{"formula": "BaSr₄O₅", "sg": "C2/m", "xc": "PET-OMAD-S (machine-learned potential)", "lowest optical phonon at the zone centre (negative if imaginary) [cm⁻¹]": 69.32, "mean lattice thermal conductivity at 300 K [W/(m K)]": 2.809, "mean lattice thermal conductivity at 300 K with a single isotope of each element [W/(m K)]": 2.812}
{"formula": "Hf₃ZrBi₂P₂", "sg": "P3m1", "xc": "PET-OMAD-S (machine-learned potential)", "lowest optical phonon at the zone centre (negative if imaginary) [cm⁻¹]": 69.17}
{"formula": "Ag₃TaSSe₃", "sg": "R3m", "case": "under biaxial strain of -2.25% in the (0001) plane", "xc": "DFT (r2SCAN)", "lowest optical phonon at the zone centre (negative if imaginary) [cm⁻¹]": 33.85, "mean electronic relative permittivity": 4.976, "long-wavelength refractive index (mean over directions)": 2.231, "birefringence (extraordinary less ordinary index)": 0.073}
{"formula": "Zr6PtAl2", "sg": "P-62m", "xc": "DFT-PBEsol", "lowest optical phonon at the zone centre (negative if imaginary) [cm⁻¹]": 91.60}
{"formula": "Ge₂S₂SeTe", "sg": "P3m1", "xc": "r2SCAN+rVV10", "lowest optical phonon at the zone centre (negative if imaginary) [cm⁻¹]": 25.07}
{"formula": "hexagonal CdTe", "xc": "hybrid DFT (HSE06)", "lowest optical phonon at the zone centre (negative if imaginary) [cm⁻¹]": 27.36}
{"formula": "W2SnP", "sg": "P4mm", "xc": "HSEsol", "lowest optical phonon at the zone centre (negative if imaginary) [cm⁻¹]": 120.9}
{"formula": "CsNbCl6", "sg": "R-3", "case": "at 6 GPa", "xc": "hybrid DFT (HSE06)", "lowest optical phonon at the zone centre (negative if imaginary) [cm⁻¹]": 73.42}
{"formula": "Y₂PtGe", "sg": "Amm2", "xc": "PET-OMat-S (machine-learned potential)", "lowest optical phonon at the zone centre (negative if imaginary) [cm⁻¹]": 84.64}
{"formula": "ZnGeO₃", "sg": "C2/m", "xc": "DFT (r2SCAN)", "lowest optical phonon at the zone centre (negative if imaginary) [cm⁻¹]": 98.79, "mean lattice thermal conductivity at 300 K [W/(m K)]": 7.819, "mean lattice thermal conductivity at 300 K with a single isotope of each element [W/(m K)]": 7.921}
{"formula": "SrSnP₂O₈", "sg": "P-3", "xc": "SevenNet-l3i5 (machine-learned potential)", "lowest optical phonon at the zone centre (negative if imaginary) [cm⁻¹]": 38.89}
{"formula": "Mo4Ni3", "sg": "P6/mmm", "xc": "DFT-PBEsol", "lowest optical phonon at the zone centre (negative if imaginary) [cm⁻¹]": 75.62}
{"formula": "Pt₂SeS", "sg": "Fmmm", "case": "-1.5% strain applied along the [100] axis", "xc": "DFT (r2SCAN)", "lowest optical phonon at the zone centre (negative if imaginary) [cm⁻¹]": 75.70}
{"formula": "C40 CrSi₂", "xc": "DFT-PBEsol", "lowest optical phonon at the zone centre (negative if imaginary) [cm⁻¹]": 205.4}
{"formula": "BaMnWO6", "sg": "P312", "case": "-1% uniaxial strain along [11-20]", "xc": "CHGNet 0.3.0 (machine-learned potential)", "lowest optical phonon at the zone centre (negative if imaginary) [cm⁻¹]": 69.31}
{"formula": "TlGa₃Al₂Sb₆", "sg": "P3m1", "xc": "SevenNet-0 (machine-learned potential)", "lowest optical phonon at the zone centre (negative if imaginary) [cm⁻¹]": 18.83}